monoclinic HfO2 (P21/c), C on O's site next to In on Hf's site, charge +3, at a 3-fold site of O, C1 symmetry, local vibrational mode: the 3rd highest of 3
functional: PBEsol at r2SCAN's lattice
remark: its lab check passed, but had no case like this; the structure may be metastable in r2SCAN
harmonic wavenumber: 884 cm-1

otherwise H-covered 4H-SiC(0001), reaction B(CH3)3(g) → B(CH3)2* + CH3* (dissociative adsorption) at two neighbouring top atoms (bare Si and bare Si), slab model with a 0.98 nm² lateral cell
functional: rev-vdW-DF2//r2SCAN+rVV10
remark: r2SCAN+rVV10 missed its lab check on barriers; a spin crossing wasn't calculated
activation barrier (from the adsorbed state): 0.13 eV
reverse barrier: 1.82 eV
overall barrier (largest rise from any state to a later one): 0.13 eV

adsorbed SiH<sub>3</sub>(NiPr<sub>2</sub>) on bare Ni(111), coverage 1.20 × 10¹⁴ cm⁻², molecular state
functional: r2SCAN+rVV10
remark: this method missed its lab check; at best metastable, as a reacted form is lower in r2SCAN+rVV10
adsorption energy (negative if bound): -0.94 eV

the gas-phase reaction Nb2F10 → 2 NbF5
functional: RPBE//PBE0-D3(BJ)
remark: not checked against measurements
dissociation enthalpy at 298 K: 10.9 kJ/mol

reaction Al(EtCp)Cl2* → Al(EtCp)Cl* + Cl* on Al/Ir-terminated IrAl(110)
functional: optB88-vdW//rev-vdW-DF2
remark: the same calculation in rev-vdW-DF2 missed its lab check
activation barrier from the adsorbed reactant: 0.45 eV
energy of the transition state relative to the gas-phase reactant: -2.51 eV

a single Cu adatom on Ag(111)
functional: transition-state theory on RPBE with r2SCAN+rVV10's prefactor
remark: the same calculation in r2SCAN+rVV10 missed its lab check on barriers; only a scale, as the barrier is under 3 kT
rate per path of hopping in the easiest direction (25 °C): 1.3e+11 s⁻¹
rate per path of hopping in the easiest direction (100 °C): 2.2e+11 s⁻¹
rate per path of hopping in the easiest direction (250 °C): 4.2e+11 s⁻¹
rate per path of hopping in the easiest direction (400 °C): 6e+11 s⁻¹

Ga-Zn-O in the amorphous phase (Ga:Zn at. ratio 1:2), Zn atom (bonded to 4 O at 1.88 to 2.04 Å), no defects, quench #1
functional: LAK on r2SCAN geometries
remark: such values missed their lab check; a learned potential made the glass
quadrupole coupling C_Q of ⁶⁷Zn: -23.5 MHz

reaction Ti(N(CH3)2)2Cl* + AlH(CH3)2Cl* → Ti(N(CH3)2)2(CH3)Cl* + AlH(CH3)Cl* on Al-terminated Al3Ti(110)
functional: optB88-vdW//rev-vdW-DF2
remark: the same calculation in rev-vdW-DF2 missed its lab check
activation barrier from the separately adsorbed reactants: 0.89 eV

In substituting for one Ta atom at a depth of 4.2 Å in Si-terminated TaSi<sub>2</sub>(10-12)
functional: RPBE on rescaled rev-vdW-DF2 geometries
remark: the same calculation in rev-vdW-DF2 missed its lab check on pure metals
substitution energy (In taken from gaseous InH3 minus 3/2 H2, Ta returned to solid Ta): 2.75 eV

O<sub>2</sub>(ads) on Ru(10-15)
functional: RPBE//rev-vdW-DF2
remark: the same calculation in rev-vdW-DF2 missed its lab check; some starts fell apart, so it may be short-lived
adsorption energy (negative if bound): -2.23 eV
formation energy (against H2O(g) and H2(g)): 2.49 eV

amorphous phase of InGaZnO<sub>4</sub> (270 K/ps quench), In atom (with a share of the trapped electrons; neighbours O at 2.07, 2.09 and 2.26 Å; nearest metal Ga at 2.63 Å; 3.97 Å from the defect) at interstitial H (charge -1; as a hydroxyl; nearest metals Ga at 2.2 Å, Ga at 2.3 Å, Ga at 2.6 Å, Zn at 2.7 Å and Ga at 2.8 Å)
functional: DFT (r2SCAN)
remark: not checked against measurements; a learned potential made the glass; metals trap two of the electrons, and in HSE06 such forms are almost never as stable as charge +1; includes a lasting rearrangement of the glass; without the cell's charged background, about 0.2 eV higher per unit of positive charge; with the core hole its sign may differ
initial-state In 1s binding-energy shift (relative to its element's mean in the defect-free film): 0.34 eV
initial-state In 1s binding-energy shift (relative to the same atom without the defect): 0.39 eV

the reaction CHCC* → CHC* + C* on Al/Sc-terminated Al3Sc(111)
functional: rev-vdW-DF2
remark: not checked against measurements; an adsorbed atom has sunk below the surface
reaction energy (each species adsorbed separately): 0.09 eV

Ru(cyclo[CH2CHCHCHCHCH])(CO)3 adsorbed on Ru/Si-terminated CsCl-type RuSi(110)
functional: rev-vdW-DF2
remark: this method missed its lab check
formation energy (against Ru(s), CH4(g), H2O(g) and H2(g)): 10.43 eV

the gas-phase dissociative ionization e⁻ + Me-amd → CH3NC(CH3)NCH2 + H⁺ + 2 e⁻, parent molecule: the neutral radical of the N,N'-dimethylacetamidinato ligand
functional: CCSD(T)//ωB97X-D3(BJ)
remark: not checked against measurements
thermochemical threshold energy at 0 K: 15.27 eV

pristine W(110), N atom (in C5H15N2Si; bonded to 2 C and Si, and to W of the surface) of reacted SiMe2(NMe2)2 (split into C5H15N2Si (on W) and CH3 (on W)), adsorption density 0.88 nm⁻²
functional: RPBE ΔSCF on r2SCAN+rVV10 geometries
remark: not checked against measurements; other products may be lower
core-level N 1s binding-energy shift (relative to N bonded to 2 C and Si in gaseous SiMe2(NMe2)2, after adding the adsorbate-free surface's work function): 0.09 eV

ZrNi<sub>2</sub> (Fd-3m), r2SCAN lattice parameters and atomic positions
functional: DFT (PBEsol)
remark: the lattice has imaginary phonons at 295 K in one or more functionals
mean Fermi velocity: 2.65 ×10⁵ m/s